Relaxed structures from a DFT study of an In vacancy near the interface of pseudomorphic In0.5Ga0.5As on InP(001)

They can include metastable forms and reference structures, such as a clean host or a free molecule. Learned potentials proposed many of the starting structures, and made any amorphous part.

A periodic cell (As56Ga24In71P40, charge +1), relaxed in r2SCAN:
191
Lattice="11.8138 0 0 0 11.8138 0 0 0 35.5036" pbc="T T T"
As 4.376 1.574 0.796
As 10.28 1.563 0.809
As 1.535 4.348 0.811
As 7.44 4.336 0.797
As 4.373 7.477 0.805
As 10.282 7.481 0.795
As 1.533 10.243 0.795
As 7.441 10.248 0.806
In 5.907 0.008 2.24
In 5.907 5.902 2.24
In 11.813 5.923 2.247
In 0.001 11.801 2.246
Ga 2.954 2.951 2.276
Ga 8.86 2.957 2.276
Ga 2.947 8.863 2.276
Ga 8.866 8.86 2.276
As 1.595 1.461 3.722
As 7.509 1.46 3.739
As 4.306 4.45 3.738
As 10.219 4.448 3.722
As 7.518 7.359 3.726
As 10.219 10.337 3.749
As 4.296 10.365 3.726
As 1.595 7.388 3.751
Ga 2.938 0.01 5.211
Ga 8.872 0 5.215
In 0 2.955 5.187
In 5.907 2.954 5.201
Ga 2.942 5.908 5.215
Ga 8.875 5.899 5.211
In -0.001 8.863 5.25
In 5.907 8.862 5.158
As 4.312 7.402 6.641
As 7.501 10.321 6.642
As 4.292 1.481 6.669
As 10.229 1.487 6.67
As 1.586 4.423 6.67
As 7.522 4.428 6.67
As 10.241 7.328 6.712
As 1.571 10.398 6.715
In 5.919 5.924 8.102
Ga 2.932 8.859 8.116
Ga 8.882 8.864 8.117
In 5.896 11.8 8.104
In 0.022 0.127 8.25
Ga 8.882 2.947 8.169
Ga 2.932 2.961 8.168
In 11.79 5.785 8.245
As 7.481 1.457 9.554
As 4.335 4.451 9.551
As 1.598 7.362 9.568
As 7.521 7.381 9.557
As 4.293 10.341 9.556
As 10.214 10.361 9.571
As 1.534 1.685 9.772
As 10.281 4.23 9.768
Ga 2.94 0.053 11.022
In 5.907 2.954 11.018
Ga 8.873 5.855 11.023
In 0 8.861 11.008
In 5.906 8.861 11.028
Ga 8.898 0.069 11.063
Ga 2.918 5.841 11.054
As 10.357 1.715 12.168
As 1.464 4.197 12.171
As 4.347 1.454 12.488
As 7.468 4.452 12.489
As 4.301 7.373 12.458
As 10.234 7.351 12.455
As 7.511 10.347 12.458
As 1.578 10.372 12.454
In 11.778 0.14 13.812
Ga 8.911 2.908 13.805
Ga 2.902 2.988 13.807
In 0.028 5.764 13.811
Ga 2.933 8.858 13.895
Ga 8.877 8.862 13.897
In 5.885 5.927 13.974
In 5.927 11.792 13.975
As 1.596 1.525 15.338
As 10.214 4.379 15.337
As 1.576 7.346 15.299
As 10.235 10.372 15.301
As 7.537 1.507 15.355
As 4.273 4.399 15.353
As 7.517 7.423 15.38
As 4.294 10.296 15.38
Ga 2.933 0.001 16.793
Ga 8.874 0.002 16.8
In 5.904 2.951 16.838
Ga 2.934 5.902 16.799
Ga 8.877 5.902 16.792
In 11.812 8.858 16.796
In 11.812 2.953 16.864
In 5.905 8.859 16.893
As 4.361 1.378 18.272
As 10.278 1.377 18.294
As 1.532 4.529 18.294
As 7.447 4.527 18.271
As 4.354 7.276 18.288
As 10.28 7.303 18.264
As 1.53 10.414 18.264
As 7.455 10.442 18.289
In 5.902 0.004 19.902
In 2.954 2.952 19.855
In 8.855 2.953 19.854
In 5.907 5.9 19.902
In 11.81 5.92 19.901
In 2.947 8.859 19.859
In 8.863 8.859 19.859
In 0 11.798 19.9
P 1.47 1.491 21.351
P 7.373 1.5 21.358
P 4.436 4.405 21.359
P 10.339 4.414 21.351
P 1.467 7.408 21.363
P 7.375 7.403 21.354
P 4.434 10.315 21.354
P 10.343 10.311 21.363
In 2.952 0 22.831
In 8.857 0 22.829
In 2.953 5.906 22.829
In 8.858 5.906 22.831
In 5.905 2.953 22.872
In 11.812 2.953 22.858
In 5.905 8.86 22.866
In 11.812 8.86 22.877
P 4.423 1.468 24.328
P 10.331 1.471 24.322
P 1.48 4.435 24.322
P 7.388 4.438 24.328
P 4.424 7.376 24.325
P 10.328 7.375 24.329
P 1.482 10.346 24.329
P 7.387 10.344 24.325
In 5.906 0 25.814
In 11.812 0.003 25.813
In 2.951 2.954 25.812
In 8.861 2.954 25.813
In 0 5.905 25.812
In 5.906 5.908 25.814
In 2.953 8.861 25.814
In 8.858 8.861 25.814
P 1.474 1.478 27.293
P 7.382 1.477 27.293
P 4.43 4.431 27.293
P 10.338 4.431 27.293
P 1.474 7.383 27.293
P 7.381 7.384 27.294
P 4.431 10.338 27.294
P 10.338 10.339 27.293
In 2.953 0.001 28.778
In 8.861 0.002 28.778
In 0 2.955 28.776
In 5.907 2.955 28.777
In 2.953 5.908 28.778
In 8.861 5.908 28.778
In 0 8.862 28.777
In 5.907 8.862 28.777
P 4.424 1.486 30.26
P 10.332 1.487 30.259
P 1.482 4.423 30.259
P 7.39 4.424 30.26
P 4.425 7.393 30.259
P 10.332 7.392 30.261
P 1.482 10.332 30.261
P 7.389 10.331 30.259
In 0.001 0.004 31.722
In 5.907 0.001 31.72
In 0 5.906 31.722
In 5.907 5.91 31.721
In 2.953 2.955 31.761
In 8.862 2.955 31.761
In 2.955 8.862 31.761
In 8.86 8.862 31.76
P 1.47 1.459 33.233
P 7.378 1.454 33.227
P 4.436 4.456 33.227
P 10.345 4.452 33.233
P 1.472 7.361 33.227
P 7.377 7.364 33.23
P 4.439 10.361 33.23
P 10.343 10.363 33.226
In 2.955 0.001 34.735
In 8.861 0.003 34.736
In 0 2.955 34.696
In 5.907 2.955 34.679
In 2.953 5.907 34.736
In 8.86 5.908 34.735
In 0 8.862 34.678
In 5.907 8.862 34.69

A periodic cell (As56Ga24In71P40, charge +2, net moment 1 μB), relaxed in r2SCAN:
191
Lattice="11.8138 0 0 0 11.8138 0 0 0 35.5036" pbc="T T T"
As 4.388 1.577 0.772
As 10.285 1.573 0.776
As 7.449 4.339 0.767
As 1.543 4.351 0.783
As 4.381 7.484 0.773
As 10.289 7.486 0.774
As 7.452 10.248 0.782
As 1.539 10.251 0.76
In 5.925 0.014 2.202
Ga 2.97 2.961 2.231
Ga 8.87 2.965 2.233
In 0.012 5.928 2.207
In 5.926 5.917 2.189
Ga 2.964 8.881 2.222
Ga 8.876 8.867 2.246
In 0.001 11.804 2.194
As 1.611 1.458 3.672
As 7.543 1.456 3.707
As 4.33 4.456 3.692
As 10.22 4.461 3.689
As 1.599 7.422 3.696
As 7.524 7.366 3.697
As 4.318 10.365 3.688
As 10.229 10.353 3.718
In 11.791 2.915 5.097
In 5.958 2.973 5.125
Ga 2.983 5.966 5.103
In 5.924 8.871 5.119
Ga 2.929 11.796 5.133
Ga 8.897 0 5.195
Ga 8.877 5.912 5.165
In 0.01 8.893 5.203
As 1.551 4.484 6.528
As 4.338 1.444 6.6
As 4.338 7.393 6.612
As 7.506 10.332 6.628
As 10.296 1.456 6.678
As 7.542 4.428 6.656
As 10.239 7.362 6.659
As 1.594 10.406 6.693
Ga 3.222 3.253 7.732
Ga 2.943 8.847 8.041
In 5.952 0.014 8.107
Ga 8.914 2.927 8.079
In 0.014 5.883 8.134
In 5.936 5.929 8.08
Ga 8.886 8.876 8.081
In 0.171 0.19 8.305
As 1.59 7.404 9.543
As 4.341 10.292 9.519
As 10.261 10.376 9.524
As 7.537 1.487 9.553
As 4.307 4.421 9.556
As 7.549 7.364 9.56
As 10.277 4.357 9.669
As 0.005 2.813 10.88
In 5.915 2.918 11
Ga 2.868 5.873 10.98
In 5.931 8.803 11.044
In 11.762 8.837 10.995
Ga 8.895 11.808 10.984
Ga 8.852 5.892 11.083
Ga 3.175 11.469 11.276
As 10.276 1.583 12.413
As 1.401 4.337 12.38
As 4.275 1.461 12.452
As 7.437 4.445 12.489
As 4.267 7.32 12.466
As 10.196 7.384 12.501
As 1.52 10.271 12.536
As 7.493 10.375 12.471
Ga 2.846 2.912 13.896
Ga 8.84 3.009 13.921
Ga 8.826 8.876 13.933
In 11.805 0.053 13.976
In 5.862 5.908 14.007
In 11.743 5.882 13.981
Ga 2.94 8.792 13.965
In 5.89 11.799 13.996
As 1.576 1.5 15.443
As 7.506 1.516 15.376
As 4.231 4.371 15.36
As 10.178 4.395 15.441
As 1.563 7.359 15.406
As 7.479 7.42 15.408
As 4.284 10.282 15.405
As 10.193 10.334 15.377
Ga 8.837 0.001 16.843
In 5.868 2.949 16.885
Ga 2.922 5.873 16.854
Ga 8.822 5.916 16.86
In 5.886 8.852 16.939
In 11.785 8.862 16.896
Ga 2.941 11.789 16.86
In 11.782 2.949 16.952
As 4.352 1.368 18.318
As 10.238 1.365 18.336
As 1.518 4.52 18.345
As 7.406 4.523 18.312
As 4.334 7.264 18.32
As 10.248 7.29 18.319
As 1.517 10.42 18.321
As 7.433 10.439 18.325
In 5.892 -0.001 19.948
In 2.941 2.941 19.902
In 8.826 2.955 19.894
In 5.882 5.9 19.948
In 11.789 5.914 19.948
In 2.932 8.848 19.896
In 8.842 8.861 19.901
In 11.794 11.802 19.946
P 1.453 1.489 21.384
P 7.357 1.498 21.391
P 4.418 4.399 21.391
P 10.319 4.406 21.38
P 1.45 7.403 21.392
P 7.357 7.402 21.383
P 4.419 10.307 21.38
P 10.326 10.309 21.392
In 8.846 0 22.86
In 5.891 2.952 22.903
In 11.796 2.953 22.889
In 2.937 5.903 22.859
In 8.843 5.907 22.857
In 5.891 8.858 22.895
In 11.799 8.859 22.903
In 2.94 11.807 22.856
P 4.41 1.464 24.345
P 10.319 1.469 24.343
P 1.466 4.433 24.342
P 7.376 4.437 24.346
P 4.411 7.373 24.343
P 10.316 7.372 24.345
P 1.47 10.342 24.347
P 7.375 10.342 24.343
In 5.897 0 25.829
In 11.804 0.002 25.828
In 2.942 2.953 25.827
In 8.851 2.955 25.828
In 5.896 5.908 25.829
In 11.803 5.906 25.828
In 2.944 8.86 25.829
In 8.849 8.861 25.828
P 1.467 1.476 27.301
P 7.374 1.477 27.3
P 4.423 4.429 27.299
P 10.33 4.43 27.301
P 1.466 7.383 27.3
P 7.374 7.383 27.301
P 4.423 10.336 27.301
P 10.331 10.337 27.299
In 2.948 0.002 28.779
In 8.856 0.003 28.778
In 5.902 2.956 28.778
In 11.809 2.956 28.778
In 2.949 5.909 28.778
In 8.855 5.91 28.779
In 5.902 8.863 28.778
In 11.809 8.863 28.778
P 4.421 1.487 30.256
P 10.329 1.487 30.256
P 1.479 4.424 30.254
P 7.387 4.424 30.257
P 4.422 7.394 30.256
P 10.329 7.393 30.256
P 1.479 10.332 30.258
P 7.387 10.331 30.255
In 0.001 0.006 31.71
In 5.907 0.004 31.706
In 2.953 2.96 31.748
In 8.862 2.958 31.75
In 0.001 5.91 31.707
In 5.908 5.913 31.709
In 2.955 8.865 31.749
In 8.86 8.865 31.748
P 1.472 1.462 33.217
P 7.38 1.456 33.212
P 4.438 4.459 33.213
P 10.348 4.457 33.216
P 1.473 7.362 33.211
P 7.38 7.365 33.216
P 4.441 10.365 33.214
P 10.345 10.365 33.213
In 2.961 0.011 34.706
In 8.864 0.005 34.71
In 0.007 2.962 34.667
In 5.913 2.96 34.652
In 2.959 5.915 34.709
In 8.869 5.915 34.709
In 0.004 8.864 34.652
In 5.915 8.87 34.661

A periodic cell (As56Ga24In71P40, charge +3), relaxed in r2SCAN:
191
Lattice="11.8138 0 0 0 11.8138 0 0 0 35.5036" pbc="T T T"
As 1.542 10.254 0.746
As 4.388 1.584 0.753
As 10.286 1.578 0.762
As 7.451 4.343 0.758
As 1.546 4.356 0.767
As 4.384 7.489 0.765
As 10.287 7.493 0.761
As 7.454 10.248 0.77
In 5.915 0.011 2.169
Ga 2.985 2.979 2.205
Ga 8.875 2.968 2.213
In 0.007 5.927 2.176
In 5.928 5.921 2.173
Ga 2.967 8.89 2.201
Ga 8.872 8.864 2.229
In 11.809 11.802 2.164
As 1.616 1.463 3.634
As 7.524 1.462 3.676
As 4.336 4.464 3.689
As 10.218 4.469 3.679
As 1.609 7.41 3.667
As 7.524 7.366 3.691
As 4.321 10.368 3.68
As 10.229 10.355 3.705
In 0.027 2.953 5.048
Ga 2.957 0.031 5.09
In 5.966 2.982 5.117
Ga 2.991 5.976 5.094
In 5.925 8.871 5.108
Ga 8.852 11.807 5.14
Ga 8.876 5.915 5.158
In 0.009 8.857 5.151
As 1.565 4.497 6.532
As 4.346 1.455 6.603
As 10.228 1.543 6.588
As 4.34 7.402 6.614
As 7.504 10.331 6.626
As 1.659 10.366 6.639
As 7.545 4.436 6.661
As 10.239 7.364 6.656
Ga 3.252 3.282 7.724
In 11.572 11.588 7.871
In 5.951 0.011 8.105
Ga 8.894 2.955 8.126
In 0.008 5.881 8.129
In 5.926 5.925 8.081
Ga 2.962 8.822 8.087
Ga 8.842 8.835 8.08
As 1.591 7.382 9.55
As 4.342 10.305 9.535
As 7.528 1.487 9.56
As 4.312 4.416 9.57
As 7.532 7.348 9.575
As 10.194 10.299 9.616
As 10.289 4.369 9.693
As 0.011 2.821 10.896
Ga 8.878 0.043 11.031
In 5.925 2.925 11.024
Ga 2.873 5.861 10.998
In 0 8.809 11.043
Ga 8.857 5.897 11.105
In 5.931 8.807 11.063
Ga 3.235 11.451 11.348
As 10.292 1.604 12.439
As 1.39 4.324 12.387
As 4.299 1.468 12.486
As 7.442 4.453 12.506
As 4.266 7.317 12.478
As 10.198 7.388 12.519
As 7.497 10.381 12.489
As 1.535 10.283 12.564
Ga 2.845 2.905 13.921
Ga 8.839 3.019 13.949
In 11.807 0.056 14.011
In 5.862 5.911 14.029
In 11.736 5.876 14.004
Ga 2.946 8.784 13.992
Ga 8.829 8.882 13.956
In 5.903 11.797 14.038
As 7.515 1.521 15.399
As 4.228 4.372 15.369
As 1.562 7.352 15.416
As 7.481 7.424 15.42
As 4.289 10.277 15.425
As 10.195 10.335 15.395
As 1.579 1.501 15.465
As 10.18 4.394 15.464
Ga 8.843 0.004 16.868
In 5.867 2.951 16.905
Ga 2.924 5.873 16.872
Ga 8.822 5.921 16.881
In 11.788 8.859 16.914
Ga 2.946 11.786 16.882
In 11.785 2.951 16.98
In 5.892 8.851 16.964
As 4.354 1.368 18.33
As 7.406 4.526 18.322
As 4.336 7.262 18.332
As 10.249 7.292 18.332
As 1.519 10.418 18.332
As 7.437 10.442 18.338
As 10.242 1.366 18.354
As 1.522 4.524 18.36
In 2.944 2.941 19.918
In 8.826 2.958 19.909
In 2.935 8.848 19.911
In 8.845 8.864 19.917
In 5.895 0.001 19.964
In 5.883 5.901 19.964
In 11.79 5.917 19.964
In 11.798 11.801 19.963
P 1.456 1.49 21.393
P 7.359 1.5 21.4
P 4.421 4.4 21.4
P 10.32 4.408 21.387
P 1.453 7.405 21.4
P 7.359 7.404 21.39
P 4.421 10.308 21.387
P 10.329 10.31 21.402
In 8.848 0.002 22.868
In 5.894 2.953 22.913
In 11.798 2.954 22.897
In 2.939 5.904 22.868
In 8.845 5.909 22.865
In 5.894 8.86 22.904
In 11.802 8.86 22.913
In 2.943 11.808 22.865
P 4.412 1.466 24.349
P 10.322 1.471 24.347
P 1.467 4.435 24.346
P 4.413 7.375 24.347
P 10.318 7.374 24.349
P 7.377 10.344 24.347
P 7.379 4.439 24.35
P 1.473 10.344 24.351
In 5.899 0.002 25.831
In 11.807 0.004 25.83
In 2.944 2.955 25.828
In 8.853 2.957 25.83
In 5.898 5.91 25.831
In 11.805 5.908 25.83
In 2.947 8.862 25.831
In 8.851 8.863 25.83
P 1.469 1.479 27.3
P 7.376 1.479 27.299
P 4.425 4.432 27.298
P 10.332 4.432 27.301
P 1.468 7.385 27.299
P 7.376 7.386 27.3
P 4.426 10.339 27.301
P 10.333 10.34 27.299
In 2.95 0.005 28.774
In 8.858 0.005 28.773
In 5.904 2.959 28.772
In 11.811 2.958 28.773
In 2.951 5.912 28.773
In 8.857 5.912 28.774
In 5.904 8.865 28.773
In 11.811 8.866 28.773
P 1.481 4.427 30.25
P 4.423 1.49 30.252
P 10.331 1.49 30.251
P 7.388 4.427 30.253
P 4.423 7.396 30.251
P 10.33 7.396 30.252
P 1.481 10.335 30.253
P 7.388 10.334 30.25
In 0.001 0.009 31.697
In 5.909 0.007 31.695
In 2.956 2.964 31.736
In 8.865 2.961 31.738
In 0.002 5.912 31.696
In 5.91 5.916 31.696
In 2.957 8.869 31.737
In 8.862 8.868 31.737
P 1.473 1.466 33.205
P 7.382 1.458 33.203
P 4.44 4.463 33.206
P 10.35 4.46 33.209
P 1.474 7.366 33.202
P 7.381 7.368 33.207
P 4.443 10.368 33.207
P 10.346 10.369 33.205
In 0.01 2.965 34.648
In 5.919 2.966 34.633
In 0.005 8.867 34.633
In 5.917 8.872 34.644
In 2.961 0.016 34.685
In 8.864 0.008 34.692
In 2.962 5.922 34.691
In 8.869 5.918 34.692

A periodic cell (As56Ga24In71P40, charge +1), relaxed in r2SCAN:
191
Lattice="11.8138 0 0 0 11.8138 0 0 0 35.5036" pbc="T T T"
As 4.443 1.556 0.811
As 10.316 1.562 0.798
As 1.577 4.336 0.8
As 7.485 4.325 0.794
As 4.412 7.474 0.79
As 10.326 7.47 0.807
As 1.571 10.245 0.779
As 7.489 10.24 0.806
In 0.051 5.903 2.247
In 5.96 5.909 2.215
Ga 3.002 8.877 2.247
In 0.037 11.798 2.227
In 5.998 0.01 2.269
Ga 3.006 2.943 2.255
Ga 8.909 2.951 2.275
Ga 8.915 8.862 2.28
As 1.638 1.457 3.699
As 4.372 4.432 3.706
As 10.265 4.43 3.736
As 1.638 7.411 3.712
As 7.564 7.354 3.716
As 4.357 10.362 3.711
As 7.637 1.438 3.788
As 10.27 10.35 3.753
Ga 3.025 5.949 5.112
In 5.973 8.871 5.144
In 0.002 2.873 5.181
In 6.005 2.959 5.159
Ga 8.911 5.896 5.196
In 0.047 8.877 5.229
Ga 2.951 11.786 5.162
Ga 9.034 0.009 5.323
As 1.577 4.493 6.546
As 4.363 1.445 6.616
As 4.396 7.355 6.603
As 7.605 4.391 6.687
As 10.261 7.359 6.678
As 7.548 10.342 6.651
As 1.621 10.384 6.698
As 10.509 1.379 6.894
Ga 3.269 3.279 7.736
Ga 3.022 8.843 8.007
Ga 8.982 2.883 8.127
In 5.993 5.914 8.094
Ga 8.922 8.891 8.108
In 5.945 11.789 8.138
In 0.04 5.894 8.164
In 0.531 0.093 8.644
As 1.59 7.456 9.537
As 4.299 10.302 9.521
As 10.295 10.398 9.537
As 7.512 1.498 9.566
As 4.323 4.452 9.562
As 7.54 7.409 9.571
As 10.258 4.404 9.694
Ga 2.599 11.715 10.695
As 11.786 2.885 10.917
Ga 8.89 0.012 10.971
In 5.835 2.878 11.039
Ga 2.846 5.908 10.956
In 5.878 8.848 11.027
Ga 8.801 5.909 11.083
In 11.726 8.833 11.052
As 4.065 1.374 12.264
As 10.252 1.608 12.426
As 1.372 4.385 12.385
As 7.392 4.436 12.474
As 4.246 7.336 12.457
As 10.14 7.377 12.519
As 1.528 10.319 12.461
As 7.464 10.399 12.452
Ga 2.838 2.885 13.807
In 5.748 0.02 13.852
In 11.795 0.026 13.928
Ga 8.79 3.008 13.916
Ga 2.899 8.845 13.899
Ga 8.779 8.896 13.924
In 5.83 5.908 13.988
In 11.708 5.9 13.991
As 7.411 1.497 15.31
As 4.186 4.363 15.321
As 1.547 1.51 15.4
As 10.14 4.395 15.435
As 1.541 7.396 15.377
As 7.442 7.426 15.399
As 4.248 10.304 15.372
As 10.158 10.351 15.36
Ga 8.774 0.014 16.793
In 5.831 2.953 16.845
Ga 2.886 5.883 16.81
Ga 8.791 5.923 16.845
Ga 2.906 11.808 16.822
In 11.758 2.944 16.919
In 5.845 8.871 16.904
In 11.755 8.877 16.87
As 4.323 1.376 18.299
As 10.195 1.368 18.301
As 1.491 4.526 18.319
As 7.372 4.522 18.291
As 4.303 7.269 18.293
As 10.224 7.299 18.305
As 1.492 10.432 18.302
As 7.4 10.444 18.305
In 5.865 0.008 19.924
In 2.916 2.95 19.877
In 8.802 2.96 19.868
In 5.855 5.909 19.92
In 11.768 5.919 19.924
In 2.907 8.855 19.87
In 8.817 8.871 19.877
In 11.76 11.812 19.914
P 1.429 1.493 21.365
P 7.34 1.5 21.378
P 4.399 4.404 21.377
P 10.3 4.408 21.364
P 1.433 7.405 21.378
P 7.338 7.404 21.367
P 4.4 10.309 21.366
P 10.307 10.313 21.379
In 2.922 -0.001 22.837
In 8.831 0.005 22.846
In 2.923 5.908 22.846
In 8.828 5.911 22.84
In 5.877 2.957 22.887
In 11.781 2.957 22.874
In 5.877 8.863 22.879
In 11.785 8.863 22.887
P 4.4 1.463 24.335
P 10.311 1.469 24.337
P 1.457 4.433 24.336
P 7.369 4.437 24.339
P 4.403 7.373 24.337
P 10.308 7.372 24.338
P 1.462 10.343 24.339
P 7.367 10.342 24.337
In 5.892 0.002 25.823
In 11.801 0.004 25.822
In 2.938 2.954 25.821
In 8.847 2.956 25.823
In 5.893 5.91 25.823
In 11.799 5.908 25.823
In 2.94 8.862 25.823
In 8.846 8.863 25.823
P 1.469 1.473 27.301
P 7.377 1.473 27.301
P 4.425 4.426 27.299
P 10.333 4.426 27.302
P 1.469 7.38 27.301
P 7.376 7.38 27.301
P 4.426 10.334 27.301
P 10.333 10.335 27.3
In 2.955 0.001 28.784
In 8.864 0.002 28.785
In 0.002 2.954 28.784
In 5.909 2.956 28.782
In 2.956 5.908 28.783
In 8.862 5.908 28.784
In 0.002 8.863 28.783
In 5.909 8.862 28.783
P 4.434 1.481 30.263
P 10.345 1.48 30.268
P 1.493 4.418 30.263
P 7.399 4.419 30.266
P 4.436 7.387 30.265
P 10.341 7.388 30.264
P 1.493 10.326 30.266
P 7.4 10.325 30.263
In 0.022 0.002 31.73
In 5.925 0.001 31.72
In 0.017 5.906 31.721
In 5.926 5.91 31.727
In 2.971 2.955 31.763
In 8.879 2.955 31.765
In 2.973 8.862 31.764
In 8.878 8.861 31.764
P 7.402 1.448 33.226
P 1.502 1.453 33.237
P 4.462 4.449 33.23
P 10.37 4.449 33.232
P 1.494 7.355 33.225
P 7.405 7.358 33.235
P 4.466 10.356 33.228
P 10.368 10.354 33.23
In 3.001 0.006 34.738
In 8.891 0 34.732
In 0.032 2.955 34.69
In 5.941 2.953 34.68
In 2.984 5.908 34.73
In 8.897 5.909 34.739
In 0.03 8.854 34.68
In 5.944 8.867 34.687

A periodic cell (As56Ga24In71P40, charge +3), relaxed in r2SCAN:
191
Lattice="11.8138 0 0 0 11.8138 0 0 0 35.5036" pbc="T T T"
As 4.388 1.573 0.761
As 10.293 1.561 0.769
As 1.555 4.338 0.776
As 7.455 4.329 0.759
As 4.387 7.476 0.77
As 10.295 7.476 0.761
As 1.546 10.24 0.759
As 7.454 10.237 0.773
In 5.916 0.001 2.18
Ga 8.869 2.943 2.219
Ga 2.985 2.956 2.228
In 0.021 5.918 2.183
In 5.928 5.901 2.178
Ga 8.877 8.848 2.225
Ga 2.965 8.865 2.22
In 0.014 11.802 2.185
As 1.626 1.452 3.67
As 7.514 1.451 3.689
As 4.347 4.447 3.698
As 10.23 4.442 3.661
As 7.529 7.348 3.686
As 1.619 7.379 3.69
As 10.231 10.337 3.689
As 4.315 10.36 3.681
Ga 2.967 0.004 5.141
In 0.025 2.955 5.079
Ga 2.989 5.924 5.126
Ga 8.884 5.876 5.131
In 0.019 8.861 5.143
In 5.917 8.852 5.091
Ga 8.864 11.79 5.127
In 5.942 2.951 5.15
As 4.31 1.487 6.636
As 10.248 1.469 6.567
As 1.618 4.434 6.566
As 10.253 7.325 6.612
As 4.342 7.396 6.612
As 7.505 10.311 6.603
As 1.602 10.368 6.637
As 7.569 4.405 6.659
Ga 2.967 3.019 8.045
In 5.943 5.907 8.045
Ga 8.854 8.783 8
Ga 2.981 8.886 8.04
In 5.913 11.8 8.044
In 0 0.054 8.068
Ga 8.967 2.912 8.07
In 0.076 5.887 8.065
As 4.355 4.429 9.525
As 7.551 7.335 9.549
As 1.619 7.417 9.514
As 10.256 10.26 9.462
As 4.302 10.365 9.543
As 7.529 1.497 9.55
As 1.528 1.621 9.59
As 10.412 4.32 9.634
Ga 8.559 11.448 10.669
Ga 2.951 5.899 10.912
Ga 2.93 0.048 10.987
In 5.882 2.924 11.025
Ga 8.942 5.864 11.015
In 5.871 8.799 10.971
In 11.804 8.814 11.003
As 11.798 2.83 11.142
As 1.515 4.387 12.328
As 1.595 10.332 12.419
As 4.292 1.461 12.474
As 7.484 4.447 12.454
As 4.278 7.335 12.452
As 10.228 7.361 12.482
As 7.45 10.311 12.487
Ga 2.919 2.958 13.863
In 11.809 5.881 13.934
Ga 2.96 8.843 13.912
Ga 8.844 8.821 13.903
In 5.86 0.001 13.964
In 5.879 5.934 13.983
In 0.241 11.6 14.211
Ga 8.563 3.287 14.268
As 7.478 1.481 15.419
As 1.604 1.584 15.439
As 4.257 4.406 15.365
As 1.585 7.398 15.371
As 7.484 7.432 15.415
As 4.289 10.3 15.405
As 10.142 10.33 15.384
As 10.244 4.465 15.493
Ga 2.937 5.917 16.845
Ga 8.855 0.024 16.91
In 5.845 2.978 16.93
Ga 8.827 5.973 16.908
In 5.883 8.87 16.946
In 11.801 8.855 16.903
Ga 2.958 11.811 16.868
In 11.791 2.955 17.012
As 4.346 1.382 18.342
As 7.421 4.54 18.322
As 1.54 4.555 18.343
As 4.344 7.282 18.329
As 1.523 10.437 18.313
As 7.431 10.447 18.339
As 10.253 1.378 18.378
As 10.261 7.325 18.353
In 2.94 2.97 19.927
In 8.828 2.977 19.928
In 2.94 8.865 19.908
In 8.844 8.889 19.938
In 5.897 0.011 19.973
In 5.888 5.917 19.965
In 11.807 5.927 19.97
In 0.002 11.803 19.977
P 1.463 1.504 21.396
P 7.362 1.511 21.403
P 4.429 4.415 21.401
P 10.331 4.423 21.39
P 1.463 7.422 21.4
P 7.364 7.414 21.393
P 4.423 10.319 21.389
P 10.338 10.324 21.412
In 2.949 0.006 22.877
In 8.852 0.014 22.882
In 5.896 2.964 22.924
In 11.803 2.963 22.908
In 2.945 5.917 22.877
In 8.851 5.919 22.876
In 5.895 8.868 22.912
In 11.808 8.867 22.925
P 1.475 4.443 24.348
P 7.382 10.351 24.349
P 4.418 1.474 24.354
P 10.327 1.48 24.353
P 7.385 4.447 24.353
P 4.419 7.383 24.352
P 10.325 7.381 24.355
P 1.479 10.353 24.354
In 5.904 0.006 25.842
In 11.811 0.009 25.841
In 2.948 2.961 25.84
In 8.857 2.963 25.843
In 5.904 5.915 25.842
In 11.81 5.912 25.841
In 2.951 8.868 25.843
In 8.855 8.868 25.841
P 1.475 1.482 27.305
P 7.382 1.481 27.304
P 4.431 4.434 27.303
P 10.338 4.435 27.306
P 1.474 7.387 27.304
P 7.382 7.388 27.305
P 4.431 10.342 27.306
P 10.338 10.342 27.303
In 2.955 0.005 28.786
In 8.862 0.005 28.785
In 0.001 2.958 28.785
In 5.908 2.958 28.785
In 2.955 5.912 28.785
In 8.861 5.912 28.787
In 0.001 8.865 28.785
In 5.908 8.865 28.785
P 4.429 1.487 30.257
P 10.336 1.487 30.256
P 1.487 4.425 30.255
P 7.394 4.424 30.258
P 4.429 7.394 30.256
P 10.336 7.393 30.257
P 1.486 10.332 30.257
P 7.394 10.331 30.255
In 0.005 0.004 31.709
In 5.913 0.001 31.707
In 2.959 2.957 31.749
In 0.007 5.908 31.708
In 5.913 5.91 31.707
In 2.96 8.863 31.749
In 8.865 8.862 31.748
In 8.868 2.955 31.751
P 1.477 1.456 33.212
P 7.388 1.45 33.21
P 4.445 4.456 33.209
P 10.357 4.451 33.213
P 1.48 7.359 33.209
P 7.386 7.36 33.212
P 4.446 10.361 33.212
P 10.351 10.361 33.208
In 5.918 2.954 34.644
In 0.009 8.861 34.645
In 2.963 0.003 34.701
In 0.014 2.955 34.661
In 2.965 5.909 34.704
In 8.873 5.905 34.701
In 5.917 8.861 34.654
In 8.869 11.809 34.705
